Formula, Case, Method, Remark, Result
"rutile GeO2:Si (P42/mnm) with Si_Ge on 6.25% of Ge sites, 2.2×10²¹ cm⁻³", "periodic array of neutral dopants, at the undoped r2SCAN lattice, no spin-orbit coupling", LAK on r2SCAN geometries, not checked against measurements, "M_rms·V_cell for dopant scattering of electrons (q = 0.90 Å⁻¹, states 1.89 eV from Ec) 37 eV Å³"
amorphous SiO2 with a surface OH density of 4.1 nm⁻², "band of the bend of OH bonded to Mo and Si (one mode per cell) at the reacting site before the step O-H* + O-MoOCl3* → (O)2MoOCl2* + HCl (earlier: MoOCl4 binds at O-H and loses Cl as HCl), 1.5 nm² cell", DFT (PBEsol), "such values missed their lab check in r2SCAN+rVV10; one small patch, and a learned potential made the glass", vibrational frequency in the harmonic approximation 1185 cm^-1
atomic nitrogen adsorbed on the GaAs(110) surface with one OH on each topmost Ga atom and one H on each topmost As atom, "coverage 0.74 per nm², reacted: NH (with H from the surface, on As and Ga)", r2SCAN+rVV10, "not checked against measurements; the surface is metastable, as it has a lower form; other products may be lower", "energy of reactive adsorption from the gas phase, negative for exothermic adsorption -3.87 eV"
"sphalerite-type GaN with Li and Ta occupying 8.33% and 8.33% of the cation sublattice, respectively", "stress-free, one quasi-random Ga40Li4Ta4N48 cell", r2SCAN meta-GGA, not checked against measurements, unit-cell parameter a 4.533 angstrom